Calculated properties

With DFT-r2SCAN, we obtain for Ti₃Cr₃O₈ (R-3m) an E_f of -2.58 eV/atom.
With r²SCAN+rVV10, we obtain for CsLa2Br5 (I4/mcm) an E_f of -2.05 eV/atom.